Computed values

Holes in rhombohedral PrKTe$_{2}$ (space group R$\bar{3}$m) was studied in r2SCAN+SOC, where its Seebeck coefficient at 300 K and a carrier concentration of 1e+18 cm⁻³ equals 398 μV K⁻¹, its Seebeck coefficient at 300 K and a carrier concentration of 1e+19 cm⁻³ equals 210 μV K⁻¹, its Seebeck coefficient at 300 K and a carrier concentration of 1e+20 cm⁻³ equals 80 μV K⁻¹ and its Seebeck coefficient at 300 K and a carrier concentration of 1e+21 cm⁻³ equals 29 μV K⁻¹.

Holes in orthorhombic NaGe$_{2}$N$_{3}$ (space group Cmc2$_{1}$) was studied in HSE06+SOC, where its Seebeck coefficient at 300 K and a carrier concentration of 1e+18 cm⁻³ equals 740 μV K⁻¹, its Seebeck coefficient at 300 K and a carrier concentration of 1e+19 cm⁻³ equals 542 μV K⁻¹, its Seebeck coefficient at 300 K and a carrier concentration of 1e+20 cm⁻³ equals 344 μV K⁻¹ and its Seebeck coefficient at 300 K and a carrier concentration of 1e+21 cm⁻³ equals 156 μV K⁻¹.